Computed values

compound & symmetry & case & method & remark & result \\
\hline
monoclinic Ru$_{3}$CoNi$_{2}$ & Cm, No. 8 & (010) surface, film thickness 7.8 Å & BEEF-vdW & - & N(E) within ~0.2 eV of E$_{F}$ 1.336 states/eV per atom; near-E$_{F}$ spin polarization 1.79 %; maximum local spin moment 1.625 μB \\
monoclinic MgTiTa$_{2}$O$_{8}$ & C2, No. 5 & Nb$_{Ti}$, substitution level 1/4 & hybrid DFT (HSE06) & doubtful: differences from other cells or methods may come from unequal k-meshes, smearings or other settings & maximum local spin moment 0.517 μB \\
Ba2AgCu & R3m & neutral Cu vacancy, 28-atom cell, from the pure elements & PET-OMAD-S (machine-learned potential) & - & defect formation energy 0.16 eV \\
rhombohedral Fe$_{8}$Al$_{3}$ & R$\bar{3}$m, No. 166 & - & SevenNet-l3i5 (machine-learned potential) & - & min. optical phonon freq. at Γ (imag. as negative) 94.38 1/cm \\